DFT results

| crystal | symmetry | case | functional | remark | result |
|---|---|---|---|---|---|
| YNiAu | P2$_{1}$/c, monoclinic | (001) slab, 10.3 Å thick film | HSE06 | - | density of electronic states g(E) within roughly 0.2 eV on either side of the Fermi level 0.497 states/eV per atom |
| V$_{2}$WSi$_{2}$ | P4/mbm, tetragonal | (100) slab, 19.3 Å thick film | r2SCAN+SOC | - | density of electronic states g(E) within roughly 0.2 eV on either side of the Fermi level 0.694 states/eV per atom |
| La$_{5}$NS$_{4}$ | R-3m, rhombohedral | - | r2SCAN+SOC | - | density of electronic states g(E) within roughly 0.2 eV on either side of the Fermi level 0.434 states/eV per atom |
| Au$_{3}$Sn$_{2}$Ge$_{2}$ | C2/m, monoclinic | (001) slab, 6.2 Å thick film | rev-vdW-DF2 | - | density of electronic states g(E) within roughly 0.2 eV on either side of the Fermi level 0.465 states/eV per atom |
| Ti$_{4}$Ru$_{5}$Ge | P4/mmm, tetragonal | (101) slab, 6.0 Å thick film | r2SCAN | - | density of electronic states g(E) within roughly 0.2 eV on either side of the Fermi level 0.480 states/eV per atom |
| PtAl$_{3}$ | Pnma, orthorhombic | (100) slab, 10.2 Å thick film | PBEsol | - | density of electronic states g(E) within roughly 0.2 eV on either side of the Fermi level 0.371 states/eV per atom |
| Au$_{5}$In$_{2}$Sb$_{2}$ | P-3m1, trigonal | - | BEEF-vdW | - | density of electronic states g(E) within roughly 0.2 eV on either side of the Fermi level 0.424 states/eV per atom |
| Ti$_{4}$Pd$_{4}$Zn | I4/mmm, tetragonal | (001) slab, 7.6 Å thick film | LDA | - | density of electronic states g(E) within roughly 0.2 eV on either side of the Fermi level 1.254 states/eV per atom |
| ScRhAs | P-62m, hexagonal | (10-10) slab, 11.4 Å thick film | PBEsol | - | density of electronic states g(E) within roughly 0.2 eV on either side of the Fermi level 0.677 states/eV per atom |
| V$_{2}$IrC | R3m, rhombohedral | (11-20) slab, 7.1 Å thick film | r2SCAN | - | density of electronic states g(E) within roughly 0.2 eV on either side of the Fermi level 0.831 states/eV per atom |
| Co$_{3}$Si | - | film, in (100) orientation,, thickness: approx. 8 Å | PBEsol | - | density of electronic states g(E) within roughly 0.2 eV on either side of the Fermi level 1.176 states/eV per atom; spin polarization P close to the Fermi level -56.10 %; maximum atom-resolved spin moment 1.340 μB |
| YScIrZn | F-43m | (110) surface, 7.1 Å film | vdW-DF3-opt1 | - | density of electronic states g(E) within roughly 0.2 eV on either side of the Fermi level 0.786 states/eV per atom |
| Hf2CSe | R3m | - | r2SCAN+SOC | - | density of electronic states g(E) within roughly 0.2 eV on either side of the Fermi level 0.114 states/eV per atom |
| Ni$_{5}$AlSe$_{2}$ | I4/mmm, tetragonal | 2D sheet, 3-layer stack | r2SCAN+D3(BJ) | - | density of electronic states g(E) within roughly 0.2 eV on either side of the Fermi level 0.456 states/eV per atom |
| Y$_{4}$AgZn | P4/mmm, tetragonal | (110) slab, 12.5 Å thick film | HSE06 | - | density of electronic states g(E) within roughly 0.2 eV on either side of the Fermi level 0.953 states/eV per atom |
| Ti$_{3}$Ru$_{3}$Ni$_{2}$Al$_{2}$ | Amm2, orthorhombic | (010) slab, 8.3 Å thick film | WC | - | density of electronic states g(E) within roughly 0.2 eV on either side of the Fermi level 0.714 states/eV per atom |
| SrCu$_{3}$ | - | film, in (11-20) orientation,, around 10 angstroms thick, outermost copper swapped out for zinc | vdW-DF2 | doubtful | density of electronic states g(E) within roughly 0.2 eV on either side of the Fermi level 0.430 states/eV per atom |
| MnRhNiAl | F-43m, cubic | (110) slab, 6.2 Å thick film | TM | - | density of electronic states g(E) within roughly 0.2 eV on either side of the Fermi level 0.681 states/eV per atom; spin polarization P close to the Fermi level -16.29 %; maximum atom-resolved spin moment 3.837 μB |
| RhNi$_{2}$Te$_{6}$ | P-31m, trigonal | (10-10) slab, 11.6 Å thick film | vdW-DF3-opt1 | doubtful: the cells may differ in a second way, such as a distortion that only some of them made, so their differences needn't come from the stated change | density of electronic states g(E) within roughly 0.2 eV on either side of the Fermi level 0.486 states/eV per atom |
| Ti$_{5}$WCo$_{4}$ | P4/mmm, tetragonal | (110) slab, 4.3 Å thick film | PBEsol | doubtful | density of electronic states g(E) within roughly 0.2 eV on either side of the Fermi level 1.005 states/eV per atom |
| La$_{3}$B$_{2}$N$_{4}$ | Immm, orthorhombic | (100) slab, 5.4 Å thick film | HSE06 | doubtful: the cells may differ in a second way, such as a distortion that only some of them made, so their differences needn't come from the stated change | density of electronic states g(E) within roughly 0.2 eV on either side of the Fermi level 0.269 states/eV per atom |
| Ir$_{2}$Cu$_{3}$ | R-3m, rhombohedral | (10-11) slab, 4.6 Å thick film | r2SCAN | - | density of electronic states g(E) within roughly 0.2 eV on either side of the Fermi level 1.006 states/eV per atom |
| ScZrN$_{2}$ | R-3m, rhombohedral | - | WC | - | density of electronic states g(E) within roughly 0.2 eV on either side of the Fermi level 0.246 states/eV per atom; mean carrier speed at the Fermi energy 8.080 10⁵ m/s |
| ScNbGe | P4/nmm | (001) surface, 22.1 Å film | r2SCAN+SOC | - | density of electronic states g(E) within roughly 0.2 eV on either side of the Fermi level 0.870 states/eV per atom |